First-principles data

Calculations on C₂₈H₂₂Cl₄N₂Pt (P1̄) with r2SCAN+rVV10 yield a ratio of bulk modulus to shear modulus of 2.33, a P-wave velocity VP of 3.15 km/s, a sound velocity vT (shear mode) of 1.64 km/s, an average sound velocity of 1.84 km/s, a Debye temperature θD of 241 K and a minimum lattice contribution to the thermal conductivity of 0.69 W/m·K.